Simulation summary

Formula	Symmetry	Case	Functional	Vacuum work function [eV]
Sc8Ta	I4/mmm	(001) surface, 6.7 Å film	SOGGA	3.21